Simulation summary

Q: What does PBEsol give for AgCu3 [I4/mmm]?
A: The phonon-limited resistivity at 300 K is 2 μΩ cm.

Task: estimate the HSE06 result for SrCdSi [I-4m2].
Answer: lowest optical phonon at the zone centre (negative if imaginary) 77.29 cm⁻¹

Task: estimate the HSE06 result for SbSO [I4/mmm] (remark: doubtful).
Answer: calculated band gap 0.4 eV

Q: What does r²SCAN+D3(BJ) give for Ga2Se2S [Cm]?
A: The volume is 22 Å³/atom.